Relaxed structures from a DFT study of an O vacancy near the interface of Al2O3 on As-terminated GaAs(001)

They can include metastable forms and reference structures, such as a clean host or a free molecule. Learned potentials proposed many of the starting structures, and made any amorphous part.

A periodic cell (Al112As112Ga96H8O155, charge +2), relaxed in HSE06:
483
Lattice="11.3358 11.3358 0 -11.3358 11.3358 0 -0.0883 -0.3394 31.3893" pbc="T T T"
As -1.7 3.449 0.015
As -1.721 14.803 0.043
As 1.146 6.497 0.234
As -7.703 14.793 0.206
As -3.784 7.339 0.293
As -10.421 11.767 0.324
As 3.623 14.845 0.264
As 1.117 17.847 0.259
As -3.771 18.692 0.281
As 0.878 11.753 0.395
H 0.072 5.44 0.453
H 0.045 16.796 0.512
As -0.981 21.362 0.534
As -0.976 10.017 0.57
As -6.474 10.139 0.756
As 4.871 10.164 0.762
As -4.759 11.904 0.925
As 6.577 11.923 0.934
Ga -2.754 5.291 1.374
Ga -2.718 16.645 1.394
Ga -0.144 2.521 1.601
Ga -0.163 13.868 1.622
Ga 2.723 5.237 1.669
Ga -5.934 14.006 1.738
Ga 5.386 14.017 1.75
Ga 2.716 16.608 1.686
Ga 0.067 8.065 1.789
Ga 0.057 19.419 1.794
Ga -5.424 8.167 1.886
Ga 5.916 8.195 1.875
Ga -8.564 11.03 1.864
Ga 2.769 11.033 1.887
Ga -2.733 10.925 2.087
Ga 8.608 10.937 2.068
As 4.259 6.724 3.011
As -4.251 15.326 2.973
As 7.084 15.318 2.98
As 4.245 18.073 3.038
As 1.337 3.845 3.137
As -1.47 6.673 3.089
As 1.33 15.196 3.146
As -1.471 18.034 3.113
As 1.464 9.478 3.234
As 1.457 20.836 3.231
As -7.199 12.51 3.266
As -1.388 12.504 3.288
As 4.134 12.515 3.283
As 9.957 12.51 3.275
As -4.179 9.535 3.45
As 7.17 9.545 3.447
Ga -5.671 16.665 4.492
Ga 5.664 16.667 4.495
Ga -0.047 5.297 4.551
Ga 2.893 8.065 4.599
Ga 0.018 10.969 4.618
Ga -2.918 13.917 4.565
Ga 8.423 13.918 4.563
Ga -0.048 16.639 4.56
Ga 2.885 19.421 4.609
Ga 0.017 22.316 4.622
Ga -2.76 8.038 4.704
Ga -5.717 11.044 4.654
Ga 5.62 11.048 4.65
Ga -8.605 13.881 4.685
Ga 2.72 13.888 4.685
Ga -2.766 19.387 4.72
As -1.467 3.931 6.018
As -4.288 6.685 6.033
As 1.412 6.686 5.984
As -1.384 9.548 6.041
As -7.106 9.569 6.031
As 4.232 9.562 6.018
As -4.274 12.463 6.016
As 7.066 12.465 6.017
As -7.096 15.294 5.99
As -1.472 15.269 6.019
As 4.239 15.294 5.991
As -4.292 18.022 6.035
As 1.411 18.032 5.992
As -9.949 12.396 6.074
As 1.383 12.393 6.067
As -1.381 20.894 6.053
Ga -0.057 2.488 7.446
Ga 0.033 8.129 7.431
Ga -5.673 8.16 7.44
Ga 5.658 8.162 7.438
Ga -2.843 10.996 7.416
Ga 8.49 11.002 7.424
Ga -0.058 13.821 7.439
Ga -5.7 13.867 7.429
Ga 5.635 13.867 7.43
Ga 0.034 19.469 7.442
Ga -2.867 5.309 7.475
Ga 2.822 5.327 7.454
Ga -8.514 10.981 7.476
Ga 2.82 10.979 7.463
Ga -2.868 16.646 7.475
Ga 2.825 16.665 7.456
As -1.424 6.746 8.843
As -4.254 9.58 8.849
As 7.075 9.582 8.849
As 4.243 12.426 8.847
As 1.391 15.228 8.848
As -1.423 18.08 8.847
As 1.388 3.898 8.853
As 4.228 6.766 8.863
As 1.404 9.552 8.864
As -7.086 12.428 8.853
As -1.448 12.402 8.867
As 9.884 12.409 8.877
As -4.284 15.237 8.881
As 7.05 15.24 8.884
As 4.238 18.096 8.869
As 1.412 20.883 8.879
Ga -0.035 5.317 10.271
Ga -2.835 8.155 10.274
Ga 2.812 8.166 10.301
Ga -5.652 11.025 10.271
Ga -0.03 10.956 10.273
Ga 5.667 11.021 10.27
Ga -8.515 13.831 10.274
Ga -2.861 13.819 10.29
Ga 2.816 13.823 10.283
Ga 8.462 13.823 10.301
Ga -0.03 16.643 10.269
Ga -5.681 16.694 10.272
Ga 5.657 16.688 10.291
Ga -2.841 19.491 10.268
Ga 2.825 19.491 10.313
Ga -0.032 22.291 10.271
As -1.494 3.953 11.702
As -4.23 6.738 11.719
As 1.383 6.726 11.693
As -7.076 9.61 11.677
As -1.462 9.567 11.722
As 4.229 9.619 11.675
As -9.935 12.377 11.654
As -4.228 12.399 11.736
As 1.393 12.375 11.665
As 7.08 12.403 11.735
As -7.096 15.288 11.677
As -1.487 15.277 11.7
As 4.242 15.272 11.691
As 1.403 18.032 11.698
As -4.243 18.075 11.708
As -1.463 20.9 11.716
Ga -0.08 2.45 12.985
Ga 5.68 8.22 13.041
Ga -0.08 13.784 13.013
Ga 2.813 5.341 13.12
Ga -0.077 8.092 13.107
Ga -5.625 8.224 13.068
Ga -8.486 11.02 13.102
Ga 2.83 11.018 13.135
Ga -5.612 13.925 13.061
Ga 5.692 13.896 13.106
Ga -0.071 19.407 13.074
Ga -2.883 5.327 13.248
Ga -2.83 10.98 13.217
Ga 8.476 10.974 13.188
Ga 2.821 16.643 13.157
Ga -2.883 16.662 13.22
As 1.349 3.818 14.388
As -7.037 12.54 14.434
As 1.366 15.109 14.428
As 1.407 20.82 14.41
As -6.998 6.799 14.481
As 4.294 6.82 14.48
As 1.366 9.514 14.457
As 9.939 12.433 14.514
As 4.245 12.535 14.489
As -4.283 9.544 14.628
As 7.008 9.548 14.59
As -1.383 12.43 14.558
As -1.426 18.06 14.64
As -1.439 6.745 14.674
As -4.288 15.226 14.682
As 7.049 15.211 14.692
Ga 0.027 22.224 15.809
Ga -0.103 5.064 15.898
Ga 2.832 8.196 15.882
Ga 0.099 10.974 15.934
Ga 5.639 11.133 15.905
Ga -5.635 11.175 15.886
Ga -8.444 13.96 15.853
Ga -0.101 16.383 15.893
Ga 2.845 19.487 15.857
Ga 2.79 13.845 16.002
Ga 5.514 16.638 16.042
Ga -5.821 16.678 16.005
Ga 8.543 13.748 16.101
Ga -2.786 13.78 16.106
Ga -2.83 19.543 16.055
Ga -2.804 8.221 16.17
As 1.932 6.098 16.989
As 1.938 17.421 16.963
As -7.603 10.216 17.112
As 9.488 10.152 17.085
As -9.403 11.965 17.093
As -1.799 10.184 17.181
As 3.664 10.219 17.152
As 3.684 4.388 17.421
As 1.855 11.945 17.412
As 3.678 15.715 17.435
As -1.166 3.581 17.498
As -4.249 6.629 17.547
As -1.188 14.947 17.515
As -4.275 18.02 17.496
As 7.033 12.333 17.558
As -4.299 12.373 17.584
H 5.955 13.425 17.777
H -5.401 13.454 17.769
H 1.509 6.378 18.407
H 1.523 17.761 18.363
Al -2.589 5.184 18.622
Al -2.627 16.547 18.59
Al -1.283 21.159 19.322
Al -1.339 9.825 19.45
Al -6.941 10.182 19.446
Al -10.093 12.082 19.428
Al 4.181 10.301 19.501
O -1.536 6.052 19.749
Al 6.323 7.432 19.67
O -1.628 17.437 19.741
O 0.42 21.905 19.728
Al -4.968 7.309 19.777
O -0.483 8.315 19.979
O -6.043 8.743 19.979
O 5.011 8.76 19.992
O 8.442 10.134 20.105
O 5.257 11.652 20.095
O -3.192 15.648 20.125
O -0.562 19.732 20.106
O 0.179 1.962 20.243
O -3.153 4.332 20.19
O -8.394 9.553 20.209
O -2.973 10.098 20.163
O 2.519 10.248 20.213
Al 7.269 11.456 20.223
O -6.045 11.608 20.16
O 2.154 7.4 20.336
Al -4.1 11.433 20.33
O -8.704 13.119 20.262
O 2.671 13.278 20.324
O 2.048 18.665 20.252
Al 1.185 20.346 20.342
O 5.01 6.293 20.362
O -6.39 6.352 20.445
Al 1.481 3.203 20.516
Al 1.126 9.03 20.457
O 0.012 10.626 20.491
Al 1.432 11.872 20.483
O 8.207 12.953 20.528
O -5.97 14.537 20.513
O 5.427 14.624 20.459
Al -7.565 7.85 20.58
O -3.138 12.912 20.619
Al 4.4 13.156 20.611
Al 3.873 7.62 20.71
Al -6.979 13.017 20.701
O 0.205 13.261 20.67
O 0.296 15.924 20.735
O 2.76 4.528 20.773
O 0.348 4.556 20.753
O -3.572 7.653 20.813
O 7.658 7.751 20.77
Al -4.13 14.387 20.783
Al 7.193 14.413 20.813
O 2.774 15.933 20.921
Al 1.506 17.171 20.944
Al -1.473 4.719 20.985
Al 4.505 4.741 20.997
Al 1.527 5.837 20.999
Al -1.751 7.378 20.954
Al 1.481 14.556 21.026
Al -1.503 16.071 20.964
Al -1.835 18.735 20.961
Al -1.369 1.621 21.149
Al 4.522 16.113 21.16
Al -1.403 12.972 21.345
Al -3.496 9.187 21.83
Al 7.809 9.226 21.838
O -1.591 3.184 22.038
O 10.312 11.545 22.035
O -4.19 10.879 22.149
O 7.187 10.908 22.081
O -1.725 14.574 22.107
O 0.99 20.488 22.149
O -1.587 6.013 22.232
O -1.767 8.876 22.178
O 1.005 9.007 22.23
O -1.693 17.358 22.213
O 1.725 11.949 22.35
O -1.859 20.135 22.279
O -7.652 7.792 22.38
O 3.749 7.781 22.446
Al -0.454 10.105 22.437
O 4.376 13.059 22.385
O -6.927 13.092 22.488
Al -0.554 21.309 22.538
O -1.266 11.721 22.561
O 7.026 14.248 22.599
O -4.396 14.373 22.565
O 1.276 17.744 22.633
O 1.378 6.333 22.682
O 4.711 4.767 22.775
O 4.851 15.885 22.872
O -7.262 10.256 23.022
O 4.14 10.296 22.985
O 1.407 14.768 22.982
Al 2.026 19.343 23.006
Al 2.081 7.939 23.097
O -4.683 8.498 23.133
Al 3.371 11.763 23.069
O 6.648 8.534 23.172
Al -6.426 8.795 23.198
Al -6.044 14.476 23.153
Al 4.919 8.855 23.288
Al -2.726 3.018 23.385
Al 5.447 13.994 23.431
Al -2.859 14.368 23.445
Al 1.272 13.12 23.646
Al 7.496 11.522 23.715
Al -7.125 11.784 23.676
O 1.714 3.591 23.819
Al -3.907 11.423 23.809
Al 1.27 16.397 23.788
Al -1.849 17.238 23.94
Al -1.814 5.927 23.958
Al 1.363 5.244 24.089
O 8.735 12.776 24.068
O -0.181 10.335 24.238
O -2.887 12.833 24.244
O -0.259 21.66 24.27
O -2.805 4.441 24.396
O 6.054 12.277 24.39
O -2.898 15.813 24.404
O -2.635 7.382 24.466
O -5.515 11.757 24.525
O 2.691 12.48 24.545
O -2.656 18.684 24.51
O -2.71 10.377 24.616
O 8.598 10.393 24.619
Al -1.373 11.735 24.569
Al 4.595 16.384 24.613
Al 1.581 2.174 24.734
Al 4.549 5.207 24.687
O 2.065 8.596 24.717
O -8.47 12.303 24.705
O -0.137 13.126 24.663
O -0.294 16.694 24.708
O 2.743 16.9 24.654
O 2.049 19.93 24.697
O -0.283 5.538 24.81
O 2.859 5.95 24.78
Al -4.566 7.63 24.776
Al 6.715 7.68 24.821
Al 9.973 11.699 24.832
O -6.352 14.719 24.831
O -0.089 1.692 24.871
O -6.393 8.199 24.88
O -5.044 5.908 25.01
O 4.921 8.262 24.951
O 4.969 14.652 24.961
O -5.096 17.284 25.06
Al -2.229 8.858 25.38
Al -2.27 20.184 25.376
Al 0.76 9.578 25.459
Al 0.728 20.89 25.47
Al -3.849 4.863 25.841
Al -7.785 8.815 25.769
Al 3.492 9.009 25.834
Al -3.861 16.235 25.859
O 4.217 10.613 25.969
Al 5.6 11.703 26.012
Al 2.826 11.902 26.232
O -3.8 8.509 26.265
O 7.514 8.52 26.281
O -0.62 8.742 26.325
O -7.22 10.415 26.278
Al -5.766 11.435 26.252
O -0.662 20.052 26.324
Al 2.716 17.268 26.449
O 4.14 4.925 26.526
O 1.858 10.406 26.486
Al -8.518 11.764 26.51
Al -0.082 13.301 26.455
Al -0.561 16.441 26.542
O 4.181 16.359 26.509
O 1.665 2.121 26.633
Al -0.573 5.187 26.602
O -2.419 5.648 26.631
Al 2.802 6.042 26.631
O -9.757 10.543 26.55
O -1.107 11.837 26.56
Al -6.528 14.641 26.623
O -2.39 16.951 26.634
Al -0.226 1.953 26.667
O 10.057 11.823 26.67
Al 4.746 14.704 26.738
O 1.661 13.239 26.832
O -6.817 12.807 26.855
O 4.447 12.855 26.855
O -4.779 15.118 26.946
O 1.144 5.581 26.992
O 3.219 7.735 27.046
O 6.95 11.392 26.984
O -0.788 14.788 27.024
O 6.562 15.15 26.981
O 1.108 16.891 26.992
O 3.129 18.948 26.962
O -0.848 3.52 27.075
O -4.333 11.257 27.091
Al 7.628 8.39 28
Al -3.67 8.452 27.997
Al -0.245 8.688 28.142
Al -0.31 19.968 28.149
Al -1.042 11.627 28.334
Al -2.568 5.721 28.405
Al 10.228 11.573 28.423
O -7.671 14.438 28.422
O 3.75 14.497 28.425
Al -2.544 17.009 28.412
Al 1.8 2.469 28.459
O -3.977 6.79 28.495
O -3.991 18.052 28.471
O -0.099 1.714 28.578
O -0.82 5.596 28.618
O -1.966 8.602 28.633
O -8.727 12.136 28.649
Al 1.69 13.699 28.577
O 1.041 7.635 28.703
O 0.169 10.33 28.713
Al 6.892 11.496 28.694
O -0.157 13.09 28.737
Al -4.544 14.913 28.742
O -0.821 16.867 28.652
O 1.005 18.942 28.678
O -2.026 19.899 28.652
Al 2.949 7.758 28.822
Al -4.389 11.445 28.803
Al -6.877 12.753 28.779
Al 4.421 12.756 28.771
Al 6.787 14.938 28.764
Al 2.919 19.031 28.759
O 0.077 21.608 28.753
O -2.899 4.105 28.945
Al 1.021 5.763 28.917
O 2.909 5.88 28.933
O -2.897 15.385 28.911
Al 1.014 17.061 28.922
O -5.115 13.278 29.013
O 6.217 13.294 29.015
O 2.882 17.219 29.046
Al -0.844 3.588 29.069
O 1.014 3.9 29.128
O -6.231 11.119 29.074
O 5.113 11.13 29.05
O 2.639 12.242 29.062
Al -0.821 14.86 29.074
O 6.982 9.478 29.249
O -2.541 11.32 29.219
O 8.704 11.284 29.244
O 1.026 15.224 29.167
O -6.553 7.794 29.305
O -8.434 9.429 29.343
O -4.262 9.525 29.295
O 4.786 7.762 29.38
O 2.952 9.457 29.427
Al -9.64 10.73 29.441
O -5.711 16.185 29.383
O 5.635 16.221 29.411
Al 3.88 4.479 29.599
Al 1.746 10.76 29.564
Al 3.886 15.826 29.634
Al -5.266 6.596 29.751
Al 6.076 6.56 29.762
Al -6.635 9.541 29.766
Al 4.801 9.548 29.768
Al -2.56 9.669 30.028
Al 8.664 9.614 30.059
H -4.468 11.766 30.858
H 6.829 11.781 30.864

A periodic cell (Al112As112Ga96H8O155, charge +1, net moment 1 μB), relaxed in HSE06:
483
Lattice="11.3358 11.3358 0 -11.3358 11.3358 0 -0.0883 -0.3394 31.3893" pbc="T T T"
As -1.7 3.466 0.03
As -1.714 14.802 0.041
As 1.128 6.514 0.259
As -3.795 7.334 0.294
As -7.715 14.851 0.254
As 3.622 14.857 0.263
As 1.115 17.849 0.256
As -3.788 18.675 0.307
As -10.469 11.75 0.388
As 0.873 11.745 0.385
H 0.059 5.458 0.499
H 0.046 16.796 0.508
As -0.988 10.019 0.568
As -1.008 21.362 0.567
As -6.483 10.153 0.745
As 4.866 10.16 0.747
As -4.77 11.918 0.914
As 6.569 11.929 0.923
Ga -2.751 5.295 1.38
Ga -2.742 16.634 1.394
Ga -0.163 2.538 1.627
Ga -0.164 13.873 1.626
Ga 2.719 5.277 1.69
Ga -5.949 14.02 1.738
Ga 5.384 14.025 1.744
Ga 2.715 16.617 1.686
Ga 0.057 8.071 1.805
Ga 0.048 19.411 1.799
Ga -5.433 8.18 1.876
Ga 5.904 8.192 1.884
Ga -8.58 11.032 1.886
Ga 2.765 11.031 1.881
Ga -2.747 10.94 2.076
Ga 8.583 10.95 2.085
As 4.247 6.747 3.041
As -4.259 15.323 2.985
As 7.079 15.324 2.986
As 4.241 18.084 3.041
As -1.484 6.685 3.105
As 1.33 15.203 3.149
As -1.482 18.026 3.115
As 1.332 3.864 3.15
As 1.456 9.491 3.244
As 1.448 20.827 3.244
As -7.203 12.515 3.274
As -1.394 12.508 3.288
As 4.131 12.518 3.276
As 9.942 12.515 3.294
As -4.186 9.544 3.445
As 7.153 9.549 3.456
Ga -5.676 16.674 4.498
Ga 5.659 16.675 4.495
Ga -0.056 5.307 4.56
Ga 2.883 8.084 4.618
Ga 0.012 10.981 4.624
Ga -2.923 13.922 4.57
Ga 8.412 13.927 4.575
Ga -0.054 16.643 4.563
Ga 2.88 19.421 4.618
Ga 0.009 22.319 4.628
Ga -2.772 8.051 4.709
Ga -5.723 11.051 4.655
Ga 5.611 11.056 4.657
Ga -8.613 13.891 4.686
Ga 2.72 13.892 4.684
Ga -2.771 19.391 4.718
As -1.476 3.941 6.027
As -4.296 6.695 6.038
As 1.403 6.699 5.995
As -7.11 9.576 6.034
As -1.391 9.56 6.048
As 4.225 9.578 6.034
As -4.278 12.468 6.021
As 7.056 12.472 6.026
As -7.101 15.301 5.995
As -1.476 15.273 6.024
As 4.234 15.301 5.994
As -4.295 18.03 6.042
As 1.405 18.034 6
As -9.955 12.404 6.077
As 1.379 12.404 6.073
As -1.389 20.898 6.057
Ga -0.062 2.497 7.448
Ga 0.026 8.141 7.439
Ga -5.678 8.17 7.446
Ga 5.656 8.172 7.443
Ga -2.847 11.006 7.423
Ga 8.485 11.01 7.427
Ga -0.06 13.831 7.447
Ga -5.703 13.876 7.432
Ga 5.629 13.878 7.436
Ga 0.03 19.476 7.444
Ga -2.873 5.321 7.481
Ga 2.818 5.337 7.457
Ga -8.518 10.991 7.478
Ga 2.814 10.993 7.475
Ga -2.87 16.654 7.479
Ga 2.822 16.671 7.461
As -1.429 6.758 8.85
As 1.384 3.907 8.856
As 4.225 6.776 8.867
As -4.258 9.59 8.854
As 1.399 9.562 8.873
As 7.073 9.592 8.855
As -7.089 12.438 8.855
As -1.451 12.412 8.874
As 4.239 12.44 8.856
As 9.88 12.418 8.879
As -4.287 15.247 8.885
As 1.387 15.239 8.857
As 7.046 15.251 8.889
As -1.426 18.09 8.852
As 4.233 18.106 8.873
As 1.408 20.893 8.88
Ga -0.037 5.328 10.274
Ga -2.839 8.167 10.28
Ga 2.81 8.176 10.306
Ga -5.655 11.037 10.275
Ga -0.035 10.966 10.281
Ga 5.667 11.035 10.274
Ga -8.517 13.843 10.278
Ga -2.864 13.831 10.296
Ga 2.812 13.837 10.291
Ga 8.461 13.834 10.304
Ga -5.682 16.706 10.276
Ga -0.03 16.66 10.277
Ga 5.654 16.701 10.295
Ga -2.842 19.503 10.273
Ga 2.822 19.504 10.316
Ga -0.034 22.303 10.273
As -1.494 3.964 11.705
As 1.383 6.733 11.698
As -4.234 6.751 11.723
As -7.08 9.624 11.68
As -1.464 9.576 11.73
As 4.229 9.632 11.677
As -9.936 12.388 11.655
As -4.231 12.411 11.74
As 1.391 12.384 11.67
As 7.081 12.414 11.74
As -7.098 15.299 11.68
As -1.487 15.291 11.701
As 4.237 15.288 11.694
As -4.245 18.089 11.71
As 1.401 18.052 11.706
As -1.463 20.913 11.719
Ga -0.078 2.462 12.99
Ga 5.681 8.237 13.046
Ga -0.081 13.798 13.013
Ga 2.814 5.349 13.129
Ga -0.078 8.098 13.112
Ga -5.628 8.239 13.07
Ga -8.486 11.036 13.109
Ga 2.828 11.026 13.139
Ga -5.615 13.938 13.067
Ga 5.687 13.91 13.103
Ga -0.066 19.435 13.087
Ga -2.884 5.338 13.249
Ga -2.834 10.991 13.222
Ga 8.483 10.988 13.195
Ga -2.88 16.68 13.22
Ga 2.82 16.663 13.162
As 1.358 3.818 14.396
As -7.042 12.556 14.44
As 1.368 15.123 14.425
As 1.405 20.853 14.43
As -7.005 6.823 14.487
As 4.296 6.837 14.479
As 1.368 9.519 14.459
As 9.941 12.449 14.519
As 4.244 12.546 14.487
As -4.288 9.556 14.632
As 7.016 9.56 14.594
As -1.381 12.443 14.555
As -1.423 18.08 14.641
As -1.434 6.746 14.678
As -4.281 15.244 14.675
As 7.039 15.227 14.685
Ga 0.045 22.271 15.844
Ga -0.107 5.05 15.904
Ga 2.829 8.199 15.893
Ga 0.099 10.983 15.929
Ga 5.645 11.149 15.901
Ga -5.639 11.192 15.89
Ga -8.443 13.963 15.882
Ga -0.095 16.402 15.887
Ga 2.848 19.522 15.873
Ga 2.791 13.86 16
Ga -5.817 16.689 15.998
Ga 5.512 16.657 16.039
Ga -2.784 13.797 16.099
Ga 8.531 13.769 16.092
Ga -2.817 19.563 16.069
Ga -2.804 8.225 16.163
As 1.941 6.085 16.987
As 1.94 17.442 16.96
As 3.67 10.23 17.145
As 9.497 10.177 17.094
As -7.606 10.251 17.132
As -1.802 10.191 17.168
As -9.408 12.006 17.168
As 3.717 4.402 17.421
As 1.857 11.956 17.405
As 3.677 15.731 17.432
As -1.177 3.567 17.497
As -4.248 6.637 17.539
As -1.177 14.959 17.504
As -4.258 18.03 17.493
As 7.032 12.349 17.553
As -4.291 12.395 17.572
H 5.947 13.436 17.766
H -5.389 13.48 17.75
H 1.497 6.344 18.406
H 1.515 17.77 18.36
Al -2.591 5.182 18.611
Al -2.604 16.563 18.589
Al -1.267 21.211 19.335
Al -1.334 9.831 19.434
Al -6.929 10.204 19.46
Al 4.199 10.308 19.491
Al -10.079 12.196 19.549
O -1.535 6.061 19.723
Al 6.346 7.44 19.668
O -1.603 17.455 19.738
Al -4.963 7.321 19.768
O 0.426 21.973 19.772
O -0.471 8.323 19.959
O -6.034 8.755 19.977
O 5.029 8.768 19.983
O 8.447 10.15 20.114
O 5.274 11.657 20.097
O -3.156 15.654 20.122
O -0.551 19.769 20.097
O -3.147 4.336 20.179
O -8.383 9.561 20.206
O -2.963 10.107 20.153
O 2.536 10.278 20.194
O -6.02 11.628 20.151
O 2.051 18.682 20.244
O 2.182 7.446 20.264
Al -4.087 11.441 20.343
Al 7.269 11.46 20.25
O 2.689 13.292 20.308
Al 1.196 20.386 20.338
O 0.172 1.997 20.397
O 5.048 6.299 20.362
O -6.381 6.362 20.433
Al 1.144 9.051 20.416
O -8.693 13.156 20.371
O 0.024 10.638 20.456
Al 1.447 11.884 20.453
O 8.197 12.958 20.541
O -5.933 14.56 20.494
O 5.434 14.636 20.459
Al -7.561 7.863 20.569
O -3.118 12.919 20.613
Al 4.413 13.166 20.604
O 0.223 13.27 20.649
O 0.347 4.576 20.745
Al 3.893 7.613 20.684
Al -6.958 13.048 20.69
O 0.311 15.93 20.718
O 2.795 4.584 20.815
Al 1.535 5.853 20.849
O -3.563 7.664 20.798
O 7.675 7.76 20.773
Al -4.109 14.399 20.779
Al 7.199 14.425 20.818
Al -1.741 7.379 20.935
O 2.787 15.944 20.909
Al 1.517 17.181 20.926
Al -1.45 4.721 20.962
Al 4.529 4.751 21.013
Al 1.497 14.565 21.011
Al -1.483 16.081 20.962
Al -1.815 18.752 20.955
Al 1.472 3.179 21.103
Al -1.385 1.624 21.193
Al 4.533 16.127 21.16
Al -1.381 12.977 21.331
Al -3.479 9.185 21.827
Al 7.819 9.225 21.853
O -1.616 3.202 22.056
O 7.187 10.902 22.101
O 10.21 11.536 22.099
O -1.686 14.577 22.104
O 0.996 20.488 22.143
O -1.602 6.017 22.209
O -1.747 8.876 22.163
O 1.027 9.03 22.19
O -4.161 10.875 22.152
O -1.681 17.364 22.21
O 1.738 11.951 22.324
O -1.847 20.13 22.283
O -7.644 7.782 22.369
O 3.75 7.756 22.422
Al -0.435 10.107 22.41
O 4.385 13.044 22.377
O -1.238 11.722 22.545
O -6.84 13.101 22.467
Al -0.546 21.312 22.533
O 1.352 6.347 22.56
O 7.017 14.242 22.604
O -4.346 14.375 22.564
O 1.281 17.738 22.618
O 4.778 4.749 22.788
O 4.857 15.901 22.869
O 1.508 3.448 23.029
Al 2.066 7.915 23.031
O -7.187 10.249 22.953
O 4.132 10.266 22.997
Al 3.378 11.742 23.045
O 1.425 14.767 22.968
Al 2.031 19.334 22.986
O -4.656 8.479 23.136
O 6.653 8.527 23.188
Al -6.404 8.772 23.185
Al -5.98 14.458 23.183
Al 4.915 8.821 23.287
Al -2.743 3.023 23.396
Al 5.451 13.962 23.442
Al -2.814 14.363 23.444
Al -7.082 11.774 23.617
Al 1.293 13.117 23.625
Al 1.398 1.742 23.665
Al 7.525 11.526 23.727
Al 1.314 5.079 23.791
Al -3.881 11.426 23.811
Al 1.281 16.396 23.776
Al -1.801 5.894 23.93
Al -1.841 17.238 23.937
O 8.742 12.796 24.106
O -0.152 10.322 24.214
O -2.845 12.826 24.241
O -0.23 21.663 24.257
O -2.821 4.445 24.392
O 6.068 12.281 24.385
O -2.876 15.803 24.409
O -2.597 7.355 24.469
O -5.486 11.804 24.492
O -8.5 12.368 24.52
O 2.707 12.459 24.526
O -2.64 18.684 24.519
O -2.683 10.364 24.604
O 8.627 10.402 24.636
Al -1.343 11.72 24.556
O -0.108 13.115 24.649
Al 4.599 16.383 24.607
O 2.749 16.901 24.647
Al 4.573 5.161 24.668
O -0.243 5.373 24.703
O 2.765 5.655 24.66
O 2.053 8.488 24.681
O -0.282 16.688 24.698
O 2.053 19.909 24.673
O 0.012 1.699 24.75
Al -4.561 7.617 24.777
Al 6.72 7.662 24.833
Al 10.014 11.716 24.81
O -6.39 8.183 24.87
O 4.897 8.207 24.942
O -6.346 14.702 24.853
O -5.034 5.901 25.025
O 4.945 14.644 24.951
O -5.073 17.264 25.053
Al -2.214 8.84 25.367
Al 0.773 9.514 25.412
Al -2.257 20.185 25.384
Al 0.749 20.885 25.454
Al -7.79 8.838 25.743
Al -3.834 4.858 25.847
Al 3.468 9.001 25.82
Al -3.857 16.207 25.864
O 4.257 10.586 25.954
Al 5.622 11.693 26.006
O -7.225 10.468 26.105
Al -5.775 11.469 26.216
Al 2.854 11.867 26.203
O -3.778 8.485 26.261
O 7.527 8.511 26.293
O -0.603 8.719 26.304
Al -8.563 11.865 26.266
O -0.639 20.067 26.32
O 1.922 10.322 26.41
Al -0.056 13.284 26.438
Al 2.724 17.282 26.438
Al -0.005 1.967 26.536
O 4.142 4.98 26.504
Al -0.529 5.115 26.535
Al 2.735 6.011 26.475
O -9.686 10.536 26.49
O -1.076 11.82 26.541
Al -0.548 16.427 26.527
O 4.18 16.355 26.509
O -2.359 5.603 26.621
O 10.211 11.874 26.627
O -2.378 16.926 26.636
Al -6.586 14.659 26.669
Al 4.742 14.696 26.728
O 1.752 1.964 26.835
O -6.86 12.794 26.835
O 4.456 12.837 26.841
O 1.682 13.18 26.829
O -0.741 3.465 27.027
O 1.127 5.595 26.994
O 3.178 7.675 26.988
O -4.327 11.27 27.032
O 6.983 11.4 26.964
O -0.753 14.772 27.007
O -4.801 15.116 26.955
O 6.561 15.135 26.965
O 1.115 16.895 26.984
O 3.139 18.966 26.951
Al -3.635 8.404 27.992
Al 7.673 8.384 28.015
Al -0.221 8.667 28.123
Al -0.262 20.005 28.143
Al -1.02 11.614 28.313
Al -2.522 5.656 28.402
Al 10.297 11.634 28.388
O -7.572 14.454 28.417
O 3.752 14.475 28.416
Al -2.53 16.969 28.413
O -3.932 6.74 28.489
O -3.941 18.051 28.5
Al 1.793 2.391 28.59
O -1.934 8.582 28.621
Al 1.714 13.675 28.571
O -1.975 19.922 28.646
O -0.095 1.753 28.701
O -0.796 5.52 28.664
O 1.047 7.615 28.699
O 0.198 10.318 28.678
Al -4.378 11.422 28.746
Al 6.921 11.476 28.676
O -0.138 13.076 28.73
Al -4.549 14.882 28.741
Al 6.796 14.909 28.746
O -0.808 16.83 28.662
O 1.017 18.938 28.673
O 0.135 21.645 28.749
Al 2.965 7.711 28.78
Al -6.885 12.714 28.771
Al 4.436 12.729 28.753
Al 2.928 19.031 28.752
O -2.884 4.039 28.911
Al 1.041 5.742 28.925
O -2.892 15.343 28.896
Al 1.025 17.052 28.911
O 2.916 5.881 29.026
O -6.207 11.066 28.998
O 5.131 11.099 29.015
O -8.67 12.203 29.049
O -5.105 13.235 29.007
O 6.219 13.269 29.007
O 2.892 17.215 29.037
Al -0.776 3.54 29.068
O 2.658 12.215 29.068
Al -0.796 14.844 29.07
O 1.072 3.897 29.166
O 7.054 9.508 29.245
O -2.526 11.308 29.182
O 8.76 11.323 29.19
O 1.052 15.207 29.153
O -6.53 7.781 29.286
O 4.827 7.769 29.319
O -4.228 9.502 29.263
O -8.429 9.413 29.373
O 2.955 9.424 29.392
O -5.682 16.179 29.4
O 5.644 16.199 29.394
Al 3.902 4.476 29.614
Al -9.609 10.74 29.556
Al 1.757 10.734 29.565
Al 3.892 15.815 29.619
Al -5.248 6.574 29.733
Al 4.783 9.535 29.748
Al 6.094 6.553 29.761
Al -6.625 9.527 29.752
Al -2.539 9.664 30
Al 8.739 9.679 30.013
H -4.479 11.755 30.845
H 6.849 11.767 30.857
